Computed values

compound	space group	theory	computed band gap by G0W0 [eV]
Tl2Hf(BO3)2	#166	G₀W₀@r2SCAN	5.56